First-principles data

Compound	Space group	Theory	Result
magnesium aluminum titanium oxide MgAl₂TiO₆	R3	r2SCAN meta-GGA	enthalpy of formation -3.23 eV atom⁻¹
intermetallic LaPt₄In₆	I4̄2m	r2SCAN meta-GGA	C11 194 GPa; C12 58.0 GPa; C13 63.1 GPa; C33 206 GPa; C44 49.4 GPa; C66 39.9 GPa